Computed values

Q: What does HSE06-D3(BJ)//r2SCAN+rVV10 with a ωB97M-V cluster correction give for the reaction SiH3(g) + Cl* → SiH3Cl(g) (abstraction by a radical) at a surface Ge atom next to Ge on (2×1) phase of Cl-covered Si(001) (lateral cell area of 2.36 nm²) (remark: r2SCAN+rVV10 missed its lab check on barriers; a barrierless path may exist)?
A: The Ea (relative to the adsorbed state) is 0.02 eV, the ΔETS with reactants at infinite separation as reference is -0.12 eV, the reverse barrier height with respect to the products in their adsorbed state is 1.33 eV and the maximum uphill energy along the full pathway through desorption, from any state to any later one is 0.31 eV.